Simulation summary

* (101) surface of α-cristobalite SiO$_{2}$ with a single-silanol density of 4.9 nm⁻², F atom (in ClF2; bonded to Cl; F-Cl 1.77 Å) of reacted ClF3 (split into ClF2HO (with OH from the slab, with no bond to the surface) and F (on Si)), surface coverage 0.61 nm⁻²: r²SCAN ΔSCF on r²SCAN+rVV10 geometries (remark: not checked against measurements; other products may be lower) core-level F 1s binding-energy shift (relative to F bonded to Cl in gaseous ClF3, a mean over 3 such atoms) -3.39 eV, initial-state part of the F 1s shift (relative to F bonded to Cl in gaseous ClF3, a mean over 3 such atoms) -2.39 eV, final-state (screening) part of the F 1s shift (relative to F bonded to Cl in gaseous ClF3, a mean over 3 such atoms) -1.00 eV
* pristine (0001) facet of hexagonal-phase La$_{2}$O$_{3}$, F atom (in F5Mo; bonded to Mo; one of 2 alike) of reacted MoF6 (split into F5MoO (with O from the slab, on La) and F (on La)), surface coverage 0.83 nm⁻²: PBEsol ΔSCF on r²SCAN+rVV10 geometries (remark: not checked against measurements; other products may be lower; a little less sure, as it converged slowly) core-level F 1s binding-energy shift (relative to F bonded to Mo in gaseous MoF6) -2.79 eV
* hydroxylated m-HfO$_{2}$($\bar{1}$11) with terminal and bridging OH coverages of 2.3 and 2.3 nm⁻², F atom (bonded to C, and to Hf of the surface) of intact adsorbed CH3F, surface coverage 0.76 nm⁻²: HSE06 ΔSCF on r²SCAN+rVV10 geometries (remark: not checked against measurements) core-level F 1s binding-energy shift (relative to F bonded to C in gaseous CH3F) -0.33 eV